Computed values

According to r²SCAN, Fe3AsN [I4/mcm] has a net magnetization of 0.0 μB/atom.

At the r²SCAN level, cubic intermetallic CaYMgAl [F-43m, cubic] shows a n(Y 4d) per atom summed over filled states of 2.4, an occupied Y 4d band centre relative to E_F of -1.56 eV, a n(Al 3p) per atom summed over filled states of 3.1 and an occupied Al 3p band centre relative to E_F of -1.67 eV.

At the r²SCAN level, monoclinic intermetallic AgZn₂In₂ [C2/c, monoclinic] shows a n(Ag 4d) per atom summed over filled states of 9.8, an occupied Ag 4d band centre relative to E_F of -5.31 eV, a n(Zn 3d) per atom summed over filled states of 10, an occupied Zn 3d band centre relative to E_F of -7.67 eV, a n(In 5s) per atom summed over filled states of 1.5 and an occupied In 5s band centre relative to E_F of -5.19 eV.

According to r²SCAN, cubic Sn₂Y₆ON [Fm-3m, cubic] has an unscreened plasma energy of the conduction electrons of 3.92 eV, a lowest plasmon energy of 2.12 eV, a width of the transparent region above the plasmon frequency of 0.00 eV, a LSPR quality factor −ε′/ε″ (λ = 633 nm) of 0.86, a solar energy absorption of an opaque layer of 48 % and a visible transmittance T_vis at a film thickness of 10 nm of 61 %.

According to r2SCAN+rVV10, monoclinic Cd₃Te₂O₆Cl₂ [C2/m, monoclinic] has an E_hull of 52 meV/atom, an atomisation energy per atom of 3.48 eV atom⁻¹, a crystal density of 5.25 g/cc and a formation energy with SOC of -1.260 eV atom⁻¹.

At the r2SCAN+rVV10 level, orthorhombic rubidium silver hydride Rb₂AgH₃ [Fmmm, orthorhombic] shows an average Bader volume of Rb of 30.5 Å³, an average Bader volume of Ag of 29.1 Å³ and an average Bader volume of H of 15.5 Å³.

According to r2SCAN+rVV10, triclinic C₂₆H₁₄F₄I₂N₆ [P-1, triclinic] has a shear elastic modulus of 5.5 GPa, an elastic modulus (E) of 14.3 GPa, a Poisson coefficient of 0.31, a crystal density of 2.09 g/cc, an inverse volume compressibility of 11.3 GPa and a universal anisotropic index of 4.1.

At the r²SCAN level, monoclinic intermetallic Au₄Zn₅Al [C2/m, monoclinic] shows an imaginary part of the interband dielectric function at 3 eV of 9.3 and an imaginary part of the interband dielectric function at 5 eV of 3.2.

According to r2SCAN+rVV10, orthorhombic cesium platinum sulfide Cs₂Pt₃S₄ [Fmmm, orthorhombic] has a B_0 of 32 GPa.

According to r2SCAN+rVV10, trigonal C₆H₆Br₂ [P3₂21, trigonal] has an E_hull of 150 meV/atom, an atomisation energy per atom of 4.53 eV atom⁻¹ and a crystal density of 2.23 g/cc.

At the r²SCAN level, tetragonal lanthanum iron gold carbide La₂FeAuC [P4/mmm, tetragonal] shows an ε_1 at 633 nm of -1.0 and an imaginary part of the dielectric function at 633 nm of 16.

At the r2SCAN+rVV10 level, C8H6ClN3O2S4 [P-1] shows an elastic stiffness C11 of 14.4 GPa, an elastic stiffness C12 of 13.0 GPa, an elastic stiffness C13 of 7.5 GPa, an elastic stiffness C22 of 22.5 GPa, an elastic stiffness C23 of 11.6 GPa and an elastic stiffness C33 of 23.9 GPa.

According to r2SCAN with spin–orbit coupling, triclinic C₁₆H₁₉ClO₂S [P-1, triclinic] has a VB spin splitting of 0.00 meV, a k-linear spin-splitting coefficient of the valence band of 0.00 eV Å, a spin splitting Δ_CB of 0.00 meV and a conduction band spin splitting parameter α_c of 0.00 eV Å.

At the r²SCAN level, tetragonal Sn₂FeTe₂F₂ [P-4m2, tetragonal] shows an atomic volume of 23 Å^3/atom.

At the r2SCAN with spin–orbit coupling level, Zr5CoZn4 [P4/mmm] shows an orbital contribution to the Co magnetic moment with spins oriented along the c axis of 0.055 μB and an orbital moment of Co for a-axis magnetisation of 0.056 μB.

At the r2SCAN+rVV10 level, RbKGeSe2S [C2/m] shows a ΔH_f of -1.1 eV atom⁻¹.

According to r2SCAN+rVV10 shifted to the HSE06 gap, monoclinic rubidium lanthanum plutonium selenide Rb₂LaPuSe₄ [P2/m, monoclinic] has a RI at 589 nm (close to the ab-plane normal) of 2.17, a n (λ = 589 nm, E at 4° to a) of 2.38 and a refractive index along the b axis at 589 nm of 2.46.

At the r²SCAN level, SrAg5Ga2 [Immm] shows a Sr-site V_zz of -3.33 ×10²¹ V/m², an EFG asymmetry (Sr) of 0.51, an unsigned quadrupole coupling constant (QCC) of Sr of 24.5 MHz, a highest Sr NQR frequency of 4.00 MHz, a Ga-site V_zz of 5.49 ×10²¹ V/m² and an EFG asymmetry (Ga) of 0.75.

According to r2SCAN+U, orthorhombic cesium sodium plutonium bromide Cs₂NaPuBr₅ [Cmc2₁, orthorhombic] has a Na–Br nearest-neighbor distance of 2.76 Å, a Pu–Br nearest-neighbor distance of 3.05 Å and a Cs–Br nearest-neighbor distance of 3.51 Å.

According to r²SCAN, orthorhombic intermetallic Sr₃In₃Sn₈ [Immm, orthorhombic] has a N_4d(E_F) of Sr in states/(eV·Sr atom) of 0.34, a N_5s(E_F) of In in states/(eV·In atom) of 0.15, a N_5p(E_F) of In in states/(eV·In atom) of 0.25, a N_5s(E_F) of Sn in states/(eV·Sn atom) of 0.092 and a N_5p(E_F) of Sn in states/(eV·Sn atom) of 0.39.

At the r2SCAN+rVV10 level, chalcopyrite InLiTe₂ shows an electron effective mass of 0.28 mₑ.

According to r2SCAN+rVV10, FeIn2TeSe3 [P1] has an elastic stiffness C44 of 24.3 GPa, an elastic stiffness C55 of 23.4 GPa, an elastic stiffness C66 of 26.9 GPa, an elastic stiffness C14 of -0.4 GPa, an elastic stiffness C15 of -3.4 GPa and an elastic stiffness C16 of 2.2 GPa.

At the r2SCAN+U level, trigonal titanium tantalum molybdenum oxide TiTaMoO₆ [P-31c, trigonal] shows a shear elastic modulus of 101 GPa, an elastic modulus (E) of 258 GPa, a Poisson coefficient of 0.28, a crystal density of 6.81 g/cc, an inverse volume compressibility of 185 GPa and a universal anisotropic index of 0.61.

According to r²SCAN, tetragonal YBiAs₂O₈ [I-4m2, tetragonal] has an electron effective mass of 0.60 mₑ.

At the r²SCAN level, La7Rh4Pt [Cm] shows a N(E_F) with SOC of 0.67 per eV per atom and a cohesion energy calculated with SO coupling of 5.19 eV atom⁻¹.

According to r²SCAN, orthorhombic yttrium scandium nickel silicide YScNi₂Si₄ [Amm2, orthorhombic] has a reflectance at 450 nm of 48 %, a reflectance at 550 nm of 51 %, a reflectance at 633 nm of 47 % and a reflectance at 650 nm of 47 %.

At the r²SCAN level, Ca2Rh3Sb [R-3m] shows a resistivity × MFP, worst axis of 19.6 ×10⁻¹⁶ Ω m².

According to r²SCAN, monoclinic intermetallic Sc₄CoIr [C2/c, monoclinic] has a N_3d(E_F) of Sc in states/(eV·Sc atom) of 0.62, a N_3d(E_F) of Co in states/(eV·Co atom) of 0.24 and a N_5d(E_F) of Ir in states/(eV·Ir atom) of 0.21.

According to r²SCAN, orthorhombic intermetallic Ba₃Pd₂Sn₇ [Cmmm, orthorhombic] has a reflectance at 450 nm of 49 %, a reflectance at 550 nm of 52 %, a reflectance at 633 nm of 57 % and a reflectance at 650 nm of 57 %.

According to r2SCAN+U, cubic thallium mercury uranium chloride TlHg₂UCl₆ [Fm-3m, cubic] has a net magnetization of 0.0 μB/atom.

At the r²SCAN level, orthorhombic K₃TiO₄F₃ [Cmcm, orthorhombic] shows a Pugh ratio (K/G) of 2.08, a longitudinal sound velocity of 4.84 km s⁻¹, a transverse speed of sound of 2.62 km s⁻¹, a mean sound speed of 2.92 km s⁻¹, a characteristic Debye temperature Θ of 350 K and a theoretical minimum κ_L of 0.91 W/m-K.

According to r²SCAN, tetragonal YOCl [P4/nmm, tetragonal] has a conduction-band effective mass parallel to the ab plane of 0.49 mₑ and an electron m* (∥ c) of 0.75 mₑ.